{"compound": "tetragonal MnGa3", "space_group": "P42/mnm", "method": "DFT (PBEsol)", "remark": "without LO-TO splitting", "top zone-centre optical mode [cm⁻¹]": 341}
{"compound": "monoclinic Zr3Ga7", "space_group": "C2/m", "method": "WC", "remark": "doubtful: it includes the strain energy of another functional's geometry", "ΔH_f [eV per atom]": -0.57}
{"compound": "cubic LiCu3ZrTe4", "space_group": "P-43m", "method": "PET-MAD-S 1.6 (machine-learned potential)", "volume per atom [Å³/atom]": 26.2}
{"compound": "monoclinic Ta2NbTe4", "space_group": "Pm", "method": "r2SCAN meta-GGA", "volume per atom [Å³/atom]": 26.3}
{"compound": "Sc3Cu3SiGe2", "space_group": "P31m", "system": "Zn substituting for Cu, 1 in 9", "method": "vdW-DF-C09", "N(E) within ~0.4 eV of E_F [states/eV per atom]": 0.279}
{"compound": "Hf4Ru3Ir", "system": "(100) film, about 11 Å thick ({110} on the underlying cubic axes)", "method": "HSE06 hybrid DFT", "work function [eV]": 4.47}
{"compound": "monoclinic MnSnSe4", "space_group": "C2/m", "method": "PBEsol+DMFT", "theoretical VBM–CBM gap [eV]": 0.00}
{"compound": "monoclinic Sr2LuBiO6", "space_group": "P21/c", "system": "(010) surface, thickness t = 11.9 Å", "method": "HSE12s+SOC", "remark": "doubtful: it includes the strain energy of another functional's geometry", "surface energy γ [J m-2]": 1.23}